α-cristobalite SiO2(101) with 4.9 Si-CH3 per nm², Cl atom (bonded to C of the surface) of reacted Cl2 (split into CH3Cl (with CH3 from the slab, with no bond to the surface) and Cl (on Si)), coverage 0.61 per nm²
functional: HSE06 ΔSCF on r²SCAN+rVV10 geometries
remark: not checked against measurements; other products may be lower
ΔBE(Cl 2p3/2) vs. Cl bonded to Cl in Cl₂(g): -2.80 eV

bare, unpassivated NiSi(010) (space group No. 62, Pnma setting, b shortest), Cl atom (in Cl4Mo; bonded to Mo, and to Ni of the surface) of reacted MoCl5 (split into Cl4Mo (on Ni and Si) and Cl (on Si)), 0.89 nm⁻² coverage
functional: PBEsol ΔSCF on r²SCAN+rVV10 geometries
remark: not checked against measurements; the thin slab distorts; the surface is metastable, as it has a lower form; other products may be lower
BE(Cl 2p3/2) + Φ(adsorbate-free surface) − BE(Cl 2p3/2, Cl bonded to H in HCl gas): -4.23 eV